Computed values

Within ωB97M-V/SMD//B3LYP-D4, the fourth transition state in the aqueous cleavage of the Si-As bond of SiH2(OH)-AsH2 (a cluster model of arsenic-doped silicon) by HF with H3O⁺ (3 further explicit waters, etchant at 1 mol/L, its parts already together, associative path; at this point: Si-As breaks) is found to have a Wiberg bond index of the Si–As bond to the leaving group of 0.57, an IAO net charge q(Si) of the central atom of 1.21 e and an IAO partial charge of the leaving arsenic atom of 0.34 e.

the second transition state in the aqueous cleavage of the Si-As bond of SiF3-AsH2 (a cluster model of arsenic-doped silicon) by HF (3 further explicit waters, etchant at 1 mol/L, associative path; at this point: Si-O forms) was studied in ωB97M-V/SMD//B3LYP-D4, where its Wiberg bond index of the Si–As bond to the leaving group equals 0.84, its IAO net charge q(Si) of the central atom equals 1.76 e, its IAO partial charge of the leaving arsenic atom equals -0.16 e and its WBI of the forming Si–O bond equals 0.09.